Simulation summary

crystal  space group  method  net moment [μB per atom]
NiRhAl2  Fm-3m  DFT-r2SCAN  0.00